Compound & System & Functional & Shortest bond from adsorbate Pt to surface Pt [Å] & Shortest bond from adsorbate C to surface Pt [Å] & Longest Pt-C bond length within the adsorbate [Å] & Longest C-C bond length within the adsorbate [Å] \\
\hline
Pt(CH3)3Cp adsorbed on Si-terminated PtSi(011) (axes b < a < c) precovered with 17.7 Pt per nm² & slab cell with a surface area of 1.58 nm² & rev-vdW-DF2 & 2.81 & 2.15 & 2.35 & 1.49 \\